Crystal & Space group & System & Method & Remark & Result \\
\hline
MoRh2 & Cmcm & neutral Mo vacancy, 36-atom cell & PBEsol & - & density of states within about 0.4 eV of the Fermi energy 0.910 states/eV per atom \\
InNb3 & Pm-3n & mercury-on-indium substitution, 1 out of 8 & HSE06 & doubtful: it includes the strain energy of another functional's geometry & substitutional energy 0.50 eV \\
antiperovskite Sr3GeO & Pnma & selenium-on-oxygen substitution, 1 out of 8 & PBEsol0 & - & calculated widest band gap in the vicinity of the Fermi level 1.800 eV; calculated electronic gap between occupied and empty levels 1.800 eV \\
Ti4SbN2S & P-6m2 & - & PET-MAD-S 1.6 (machine-learned potential) & - & single-crystal elastic constant C44 74.98 GPa; Poisson's ratio (Voigt–Reuss–Hill average) 0.276; v_L (polycrystal) 6.600 km/s; transverse sound velocity v_t of the polycrystalline aggregate 3.671 km/s; Debye temperature from elastic constants 513.1 K \\
Ge5Si(110) slab & C2/m & 7.6 Å thick hydrogen-passivated film & HSE06 & - & distance between the slab's top and bottom atomic planes, not counting H 7.067 Å; smallest separation between two non-hydrogen atoms 2.386 Å \\
AgZnTe2 & I-42d & (110) surface, 6.6 Å film & r2SCAN & - & density of states within about 0.2 eV of the Fermi energy 1.048 states/eV per atom \\
Ba4PdCuZn2 & P-6m2 & (11-20) surface, 8.9 Å film & r2SCAN & - & surface formation energy 0.50 J/m^2 \\
RuAl3 & P42/mnm & (001) surface, 9.8 Å film & PBEsol & - & surface formation energy 2.16 J/m^2 \\
Al4ZnIr5 & P4/mmm & germanium-on-aluminum substitution (8-fold site), 1 out of 16 & PBEsol & - & substitutional energy 2.18 eV \\
WNb5Ta & Cm & - & PET-OMAD-S (machine-learned potential) & - & ΔE_f -0.01 eV atom⁻¹ \\
Y8SbAs3Te4 & R-3m & neutral H interstitial, 32-atom cell & r2SCAN & - & maximum host-atom displacement 0.150 Å \\
CaTi2O4 & Cmcm & Bi substituting for Ca, 1 in 6 & r2SCAN+D3(BJ)-ATM & - & substitutional energy 7.10 eV \\
NiRb2Br4Cl2 & I4/mmm & - & PBEsol & - & density of states within about 0.4 eV of the Fermi energy 0.300 states/eV per atom \\
ordered W0.5Mo0.5(111) slab & Fd-3m & thickness t = 14.5 Å & r2SCAN+SOC & - & surface formation energy 3.71 J/m^2 \\
In3Sc4YN8 & P2/m & calcium-on-scandium substitution (site 2 of 2), 1 out of 12 & HSE06 & - & substitutional energy 3.87 eV \\
Zn6AgAu8(10-11) slab & R-3 & thickness t = 11.9 Å & r2SCAN+SOC & doubtful: the cells may differ in a second way, such as a distortion that only some of them made, so their differences needn't come from the stated change & work function Φ 4.45 eV \\